Calculated properties

Q: What does r2SCAN+U give for triclinic K4NpO5 [P-1]?
A: The mean Bader basin volume (K) is 19.8 Å³, the mean Bader basin volume (Np) is 14.5 Å³ and the mean Bader basin volume (O) is 16.7 Å³.